Computed values

C5N6 (space group P3221); r2SCAN+rVV10; shear modulus G: 4 GPa; Young modulus: 11 GPa
CaCo2O4 (space group Pnma), (100) surface, no spin; r2SCAN+U; surface formation energy: 1.58 J m-2
(11-23) LN-type ZnSnO3 surface; r2SCAN meta-GGA (remark: may be polar); surface formation energy: 1.73 J m-2
CsLaZnTe3 (space group Cmcm); an optimally tuned hybrid (PBE-based); tuned short-range Fock exchange fraction α: 37.3 %; Wannier spread Ω of the orbital used for tuning: 3.38 Å²
L12 YPd3 (space group Pm-3m, #221); r2SCAN meta-GGA; resistivity ρ at 300 K: 6.8 μΩ-cm
As16S17 (space group P1); HSE06 hybrid DFT; theoretical energy gap: 2.32 eV
ZrCuGeAs (space group P4/nmm); r2SCAN, for the best-conducting or the mean polarisation (remark: above a zero of ε1 at 1.24 eV that is too damped to count); energy of the first plasmon for the polarisation of highest conductivity or averaged over polarisations: 18.04 eV
ScZr4N (space group C2/c, #15); r2SCAN meta-GGA; root-mean-square Fermi speed ⟨v_F²⟩^(1/2): 1.74 10⁵ m/s; ω_p,a: 2.10 eV; plasma frequency ω_p along b: 1.92 eV; c-axis plasma frequency: 2.11 eV
ordered CuIn0.5Al0.5SeS (space group P1, #1); r2SCAN meta-GGA; κ_ph ∥ c (300 K, BTE, r2SCAN): 5.19 W/m-K
Ca2Si3O8 (space group C2/m, #12); HSE06 hybrid DFT; theoretical energy gap: 6.37 eV
Ti5Sn2 (space group C2/m); r2SCAN meta-GGA; net spin moment: 0.00 Bohr magnetons per atom
(111) Sr5Mo2N7 surface (space group P-1, #2); r2SCAN+rVV10; surface formation energy: 0.92 J m-2
MoTe4Br (space group P-1, #2); r2SCAN+rVV10 with the gap of HSE06, with independent particles; extinction coefficient k of the film at 193 nm: 1.43; n (film, λ = 193 nm): 1.53
BeSnAsP (space group Cc), (22-1) surface; r2SCAN+rVV10 (remark: may be polar); surface formation energy: 1.17 J m-2
CdSnP2 chalcopyrite; r2SCAN meta-GGA; r2SCAN-BTE phonon thermal conductivity at room temperature, maximised over all directions: 17.60 W/m-K; κ_L(isotopically pure)/κ_L(natural) − 1 (r2SCAN, 300 K): 4.42 %
Y3Rh2Si3 (space group Cmcm, #63); r2SCAN meta-GGA; ΔE_f: -1.06 eV atom⁻¹
BaZnV2O7 (space group P2_1/c, #14); r2SCAN+U; ε_s: 11.7
Ni3Sn7 (space group Im-3m, #229); r2SCAN meta-GGA; ΔE_f: 0.04 eV atom⁻¹
Cd2ZnS3 (space group Imm2, #44); a thermal average over PBEsol's bands (fitted to HSE06's); electron conductivity effective mass (HSE06): 0.190 m0
ReNi2 (space group Immm), (015) surface, no spin; r2SCAN meta-GGA; work function Φ: 5.38 eV
BiSc2O2 (space group I4/mmm); anisotropic Eliashberg theory in PBEsol, with spin-orbit coupling; anisotropic Eliashberg T_c with SOC: 0.4 K
AlGeP (space group P3m1, #156); HSE06, on the structure from r2SCAN; ε_∞ (HSE06): 9.44
(30-1) ordered MgSiAs0.5P1.5 surface (space group C2, #5); r2SCAN meta-GGA; surface formation energy: 0.86 J m-2
LiTlNiF6 (space group P4_2nm, #102); r2SCAN+U; shear modulus G: 26 GPa; Young modulus: 70 GPa